Calculated properties

crystal	case	method	average Bader charge per Sn atom [e]	average Bader charge per Zr atom [e]	average Bader charge per O atom [e]
polar orthorhombic ZrO$_2$ with Sn substituting for 6.25% of the cations	(111)-oriented film at 0% biaxial strain, single Zr$_{30}$Sn$_2$O$_{64}$ special quasirandom structure	r2SCAN+rVV10	2.60	2.69	-1.34